{"compound": "monoclinic HfO2", "system": "vacancy–tin complex (V_O–Sn_Hf), on O bonded to 3 Hf at 2.08 Å on average, magnetization 0 μB per cell at charge +2 and 1 μB per cell at charge +1, not the lowest-energy form at charge +1", "method": "HISS", "remark": "one charge is never the lowest (negative U); the host also self-traps holes; such values missed their lab check", "photoluminescence linewidth at 0 K for recombination of a valence-band hole with the defect in charge state +1 [eV]": 0.58}
{"compound": "wurtzite GaN", "space_group": "P63mc", "system": "vacancy of Ga next to interstitial H, net spin 2 μB at charge 0 and 1 μB at charge -1", "method": "DD-r²SCAN", "remark": "the spin is unsure; such values missed their lab check", "emission FWHM at 0 K for electron capture in charge state 0 [eV]": 0.39, "photoluminescence linewidth at 0 K for recombination of a valence-band hole with the defect in charge state -1 [eV]": 0.33}
{"compound": "β-Ga2O3", "space_group": "C2/m, no. 12", "system": "gallium vacancy (V_Ga), on Ga bonded to 4 O at 1.84 Å on average, magnetization 1 μB per cell at charge -2 and 0 μB per cell at charge -3, not the lowest-energy form at charge -3", "method": "DFT-HSE06", "remark": "one charge is never the lowest (negative U); an unsure charge correction; the host also self-traps holes; such values missed their lab check", "photoluminescence linewidth at 0 K for recombination of a valence-band hole with the defect in charge state -3 [eV]": 0.54}
{"compound": "4H-SiC", "system": "copper replacing silicon (Cu_Si), hexagonal Si site, spin moment 1 μB in charge state -2 and 0 μB in charge state -3", "method": "DFT-HSE06", "remark": "such values missed their lab check", "photoluminescence linewidth at 0 K for recombination of a valence-band hole with the defect in charge state -3 [eV]": 0.36}
{"compound": "monoclinic ZrO2", "space_group": "P2_1/c, no. 14", "system": "rhodium replacing zirconium (Rh_Zr), μ_tot(q = -1) = 0 μB, μ_tot(q = -2) = 1 μB", "method": "DFT-r2SCAN", "remark": "one charge is never the lowest (negative U); the host also self-traps holes; such values missed their lab check", "photoluminescence linewidth at 0 K for recombination of a valence-band hole with the defect in charge state -2 [eV]": 0.53}
{"compound": "diamond cubic Si", "system": "vacancy–boron complex (V_Si–B_Si), μ_tot(q = +1) = 0 μB, μ_tot(q = 0) = 1 μB", "method": "HISS", "remark": "such values missed their lab check", "photoluminescence linewidth at 0 K for recombination of a valence-band hole with the defect in charge state 0 [eV]": 0.09}
{"compound": "β-Si3N4", "space_group": "P6_3/m, no. 176", "system": "vacancy–vacancy complex (V_Si–V_N), nitrogen site having 3 silicon neighbours, mean distance 1.73 Å, excess of spin-up over spin-down worth 2 μB at charge +1 and 1 μB at charge 0", "method": "DFT-r2SCAN", "remark": "such values missed their lab check", "emission FWHM at 0 K for electron capture in charge state +1 [eV]": 0.50}
{"compound": "ZnGaInO4", "space_group": "P2/m, no. 10", "system": "vacancy–zinc complex (V_O–Zn_Ga), cation-ordered cell, O site with 2 Ga + 2 Zn neighbours and average bond length 1.99 Å, M = 1 μB at charge 0, M = 0 μB at charge -1", "method": "DD-r²SCAN", "remark": "one charge is never the lowest (negative U); such values missed their lab check", "photoluminescence linewidth at 0 K for recombination of a valence-band hole with the defect in charge state -1 [eV]": 0.47}
{"compound": "alpha-Al2O3", "space_group": "R-3c", "system": "interstitial C, net spin 1 μB at charge -1 and 0 μB at charge -2", "method": "DFT-HSE06", "remark": "such values missed their lab check", "photoluminescence linewidth at 0 K for recombination of a valence-band hole with the defect in charge state -2 [eV]": 0.69}
{"compound": "diamond-cubic Ge", "system": "single vacancy (V_Ge), total magnetization (μB): 1 for q = -1, 2 for q = -2, metastable minimum for q = -1", "method": "DFT-HSE06", "remark": "the spin is unsure; less sure for a partly filled level; depends on the cell's size; such values missed their lab check", "emission FWHM at 0 K for electron capture in charge state -1 [eV]": 0.04, "photoluminescence linewidth at 0 K for recombination of a valence-band hole with the defect in charge state -2 [eV]": 0.04}
{"compound": "wurtzite AlN", "space_group": "P63mc", "system": "Y on Al's site next to a vacancy of Al, net spin 1 μB at charge -2 and 0 μB at charge -3, in a metastable form at charge -2", "method": "DD-r²SCAN", "remark": "such values missed their lab check", "emission FWHM at 0 K for electron capture in charge state -2 [eV]": 0.52, "photoluminescence linewidth at 0 K for recombination of a valence-band hole with the defect in charge state -3 [eV]": 0.45}
{"compound": "α-quartz SiO2", "space_group": "P3221", "system": "Mg on Si's site next to interstitial H, net spin 1 μB at charge +2 and 0 μB at charge +1", "method": "DD-r²SCAN", "remark": "it has rearranged away from the named sites; the same atoms are lower as another defect; such values missed their lab check", "emission FWHM at 0 K for electron capture in charge state +2 [eV]": 0.73}